Computed values

| Formula | Space group | Method | Result |
|---|---|---|---|
| Nb2PdSe2S4 | C2/m | r²SCAN+rVV10 | electrons per atom (filled shells, Pd 4d) 8.8; band centre from the Fermi level (filled shells, Pd 4d) -3.51 eV; electrons per atom (filled shells, Nb 4d) 3.9; electrons per atom (filled shells, Se 4p) 4.3; band centre from the Fermi level (filled shells, Se 4p) -2.93 eV; electrons per atom (filled shells, S 3p) 4.4 |
| Sc6NiIn2 | P-62m | DFT (r2SCAN) | electrons per atom (filled shells, Sc 3d) 1.8; band centre from the Fermi level (filled shells, Sc 3d) -1.27 eV; electrons per atom (filled shells, Ni 3d) 8.8; band centre from the Fermi level (filled shells, Ni 3d) -2.24 eV; electrons per atom (filled shells, In 5s) 1.3; band centre from the Fermi level (filled shells, In 5s) -5.73 eV |
| Er2ReB6 | Pbam | DFT (r2SCAN) | electrons per atom (filled shells, Er 5d) 2.1; band centre from the Fermi level (filled shells, Er 5d) -3.55 eV; electrons per atom (filled shells, Re 5d) 5.7; band centre from the Fermi level (filled shells, Re 5d) -2.57 eV; electrons per atom (filled shells, B 2p) 2.5; band centre from the Fermi level (filled shells, B 2p) -3.95 eV |
| Pb2US4 | Pbam | r²SCAN+rVV10 | electrons per atom (filled shells, Pb 6s) 1.9; band centre from the valence band top (filled shells, Pb 6s) -7.58 eV; electrons per atom (filled shells, Pb 6p) 1.4; electrons per atom (filled shells, U 6d) 2.3; electrons per atom (filled shells, U 5f) 2.9; band centre from the valence band top (filled shells, U 5f) -0.83 eV |
| CsGaTiO4 | Cm | DFT (r2SCAN) | electrons per atom (filled shells, Cs 5p) 5.9; band centre from the valence band top (filled shells, Cs 5p) -6.30 eV; electrons per atom (filled shells, Ga 4s) 0.4; band centre from the valence band top (filled shells, Ga 4s) -5.11 eV; electrons per atom (filled shells, Ga 4p) 0.8; band centre from the valence band top (filled shells, Ga 4p) -2.92 eV |
| Sc2Pt5Si3 | Cmc21 | DFT (r2SCAN) | electrons per atom (filled shells, Sc 3d) 1.9; band centre from the Fermi level (filled shells, Sc 3d) -2.65 eV; electrons per atom (filled shells, Pt 5d) 9.0; band centre from the Fermi level (filled shells, Pt 5d) -4.10 eV; electrons per atom (filled shells, Si 3p) 3.0; band centre from the Fermi level (filled shells, Si 3p) -4.47 eV |
| AuIn3Sn2S8 | R3m | DFT (r2SCAN) | electrons per atom (filled shells, Au 5d) 9.7; band centre from the Fermi level (filled shells, Au 5d) -3.56 eV; electrons per atom (filled shells, In 5s) 0.9; band centre from the Fermi level (filled shells, In 5s) -7.00 eV; electrons per atom (filled shells, In 5p) 1.5; electrons per atom (filled shells, Sn 5s) 1.5 |
| WO3 | Im-3 | DFT (r2SCAN) | electrons per atom (filled shells, W 5d) 3.0; band centre from the valence band top (filled shells, W 5d) -4.40 eV; electrons per atom (filled shells, O 2p) 4.8; band centre from the valence band top (filled shells, O 2p) -2.62 eV |
| Gd3ScO6 | R-3 | DFT (r2SCAN) | electrons per atom (filled shells, Gd 5d) 1.2; band centre from the valence band top (filled shells, Gd 5d) -2.03 eV; electrons per atom (filled shells, Gd 4f) 7.1; band centre from the valence band top (filled shells, Gd 4f) -1.83 eV; electrons per atom (filled shells, Sc 3d) 1.2; band centre from the valence band top (filled shells, Sc 3d) -2.05 eV |
| La2Rh4P3 | I-4m2 | DFT (r2SCAN) | electrons per atom (filled shells, La 5d) 2.2; band centre from the Fermi level (filled shells, La 5d) -2.91 eV; electrons per atom (filled shells, La 4f) 0.2; band centre from the Fermi level (filled shells, La 4f) -2.08 eV; electrons per atom (filled shells, Rh 4d) 8.3; band centre from the Fermi level (filled shells, Rh 4d) -2.66 eV |
| ZrNbNi2Ge4 | P4mm | DFT (r2SCAN) | electrons per atom (filled shells, Zr 4d) 3.2; band centre from the Fermi level (filled shells, Zr 4d) -2.45 eV; electrons per atom (filled shells, Nb 4d) 4.4; band centre from the Fermi level (filled shells, Nb 4d) -2.59 eV; electrons per atom (filled shells, Ni 3d) 8.8; band centre from the Fermi level (filled shells, Ni 3d) -2.37 eV |
| KNb4O5F | P4/mmm | DFT (r2SCAN) | electrons per atom (filled shells, F 2p) 5.6; band centre from the Fermi level (filled shells, F 2p) -7.20 eV |
| Ni2In3 | P-3m1 | DFT (r2SCAN) | electrons per atom (filled shells, Ni 3d) 8.9; band centre from the Fermi level (filled shells, Ni 3d) -1.79 eV; electrons per atom (filled shells, In 5s) 1.1; band centre from the Fermi level (filled shells, In 5s) -6.19 eV; electrons per atom (filled shells, In 5p) 2.2; band centre from the Fermi level (filled shells, In 5p) -3.67 eV |
| N3SO2F | Cc | r²SCAN+rVV10 | electrons per atom (filled shells, F 2p) 5.4; band centre from the valence band top (filled shells, F 2p) -5.00 eV |
| YTiAl4 | F-43m | DFT (r2SCAN) | electrons per atom (filled shells, Y 4d) 2.4; band centre from the Fermi level (filled shells, Y 4d) -2.09 eV; electrons per atom (filled shells, Ti 3d) 2.9; band centre from the Fermi level (filled shells, Ti 3d) -1.11 eV; electrons per atom (filled shells, Al 3p) 2.3; band centre from the Fermi level (filled shells, Al 3p) -3.48 eV |
| FeAgZn4 | P4/mmm | DFT (r2SCAN) | electrons per atom (filled shells, Fe 3d) 6.8; band centre from the Fermi level (filled shells, Fe 3d) -2.94 eV; electrons per atom (filled shells, Ag 4d) 9.9; band centre from the Fermi level (filled shells, Ag 4d) -5.51 eV; electrons per atom (filled shells, Zn 3d) 10; band centre from the Fermi level (filled shells, Zn 3d) -7.87 eV |